Formula & Case & Functional & Remark & Bond cleavage energy at 0 K [eV] \\
\hline
the gas-phase dissociation O3 → O2 + O & parent molecule: ozone & ωB97M-V//ωB97X-D3(BJ) & not checked against measurements; spin-contaminated & 0.69 \\
gas-phase dissociation n-C6H14 → nPr + nPr & parent molecule: hexane & CCSD(T)//ωB97X-D3(BJ) & not checked against measurements & 3.75 \\
Hf(CF3)Cl2 + Cl channel of gas-phase Hf(CF3)Cl3 dissociation & - & r2SCAN-D4//ωB97X-D3(BJ) & not checked against measurements & 5.43 \\
gas-phase dissociation 4-NCC6H4NH2 → C6H6N (SMILES Nc1cc[c]cc1) + CN & parent molecule: 4-aminobenzonitrile & r2SCAN-D4//ωB97X-D3(BJ) & not checked against measurements & 5.78 \\
GeHF + Cl channel of gas-phase GeHFCl dissociation & - & ωB97M-V//ωB97X-D3(BJ) & not checked against measurements & 2.51 \\
gas-phase dissociation SnMe(NH2)3 → Sn(NH2)3 + CH3 & - & PBE0-D3(BJ)//ωB97X-D3(BJ) & not checked against measurements & 2.66 \\
WBr3 + Cl channel of gas-phase WClBr3 dissociation & - & r2SCAN-D4//ωB97X-D3(BJ) & not checked against measurements & 4.08 \\
GaH + H channel of gas-phase GaH2 dissociation & - & PBE0-D3(BJ)//ωB97X-D3(BJ) & not checked against measurements & 1.68 \\
gas-phase dissociation Hf(OEt)4 → Hf(OEt)3 + OEt & - & ωB97M-V//ωB97X-D3(BJ) & not checked against measurements; a structure keeps a stray imaginary mode & 5.07 \\
Ru(PF3)2 + H channel of gas-phase RuH(PF3)2 dissociation & - & r2SCAN-D4//ωB97X-D3(BJ) & not checked against measurements; a ground state's spin is unsure & 2.84 \\
gas-phase dissociation GaMe(OAc) → Ga(OAc) + CH3 & - & B2GP-PLYP-D3(BJ)//ωB97X-D3(BJ) & not checked against measurements & 1.03 \\
the gas-phase dissociation TaF4(SMe) → TaF4 + SMe & - & PBE0-D3(BJ)//ωB97X-D3(BJ) & not checked against measurements & 3.23 \\
gas-phase dissociation AlMe2(StBu) → AlMe(StBu) + CH3 & - & ωB97M-V//ωB97X-D3(BJ) & not checked against measurements & 3.59 \\
NbFCl + Cl channel of gas-phase NbFCl2 dissociation & - & B2GP-PLYP-D3(BJ)//ωB97X-D3(BJ) & not checked against measurements & 4.40 \\
the gas-phase dissociation SiH3(StBu) → SiH2(StBu) + H & - & PBE0-D3(BJ)//ωB97X-D3(BJ) & not checked against measurements & 3.56 \\
the gas-phase dissociation SiMe3(vinyl) → SiMe2(vinyl) + CH3 & - & B2GP-PLYP-D3(BJ)//ωB97X-D3(BJ) & not checked against measurements & 3.79 \\
gas-phase dissociation AsH2(tBu) → AsH(tBu) + H & - & CCSD(T)//ωB97X-D3(BJ) & not checked against measurements & 3.12 \\
VH2 + H channel of gas-phase VH3 dissociation & - & ωB97M-V//ωB97X-D3(BJ) & not checked against measurements & 2.20 \\
SiCl(OH) + O channel of gas-phase SiOCl(OH) dissociation & - & r2SCAN-D4//ωB97X-D3(BJ) & not checked against measurements & 5.70 \\
SiCl(OH) + Cl channel of gas-phase SiCl2(OH) dissociation & - & B2GP-PLYP-D3(BJ)//ωB97X-D3(BJ) & not checked against measurements & 2.70 \\
gas-phase dissociation Rh(C5Me5)(CO)2 → Rh(CO)2 + C5Me5 & - & PBE0-D3(BJ)//ωB97X-D3(BJ) & not checked against measurements & 3.59 \\
gas-phase dissociation GeMeCl2 → GeCl2 + CH3 & - & ωB97M-V//ωB97X-D3(BJ) & not checked against measurements & 1.22 \\
gas-phase dissociation SiH2(OiPr) → SiH2 + OiPr & - & r2SCAN-D4//ωB97X-D3(BJ) & not checked against measurements & 3.92 \\
Au(PH3) → Au + PH3 (gas phase) & - & CCSD(T)//ωB97X-D3(BJ) & not checked against measurements & 0.86 \\